Computed values

Q: What does WC give for Ti6PtIn (space group Pm-3)?
A: The density of states within about 0.2 eV of the Fermi energy is 1.232 states/eV per atom.

Q: What does hybrid DFT (HSE06) give for SnSiGe$_2$ (space group No. 160) (under an applied pressure of 2 GPa)?
A: The computed smallest valence-to-conduction band gap at the same k-point is 0.377 eV.

Q: What does Tersoff (force field) give for wurtzite BeO (space group P63mc) (+2% uniaxial strain along [11-20])?
A: The elastic strain energy is 4.007 meV atom⁻¹ and the uniaxial tensile stress (negative in compression) is 8.666 GPa.

Q: What does optPBE-vdW give for Pt$_5$Y (space group No. 216) (with the lattice vectors of YAu$_5$)?
A: The density of states within about 0.2 eV of the Fermi energy is 1.086 states/eV per atom.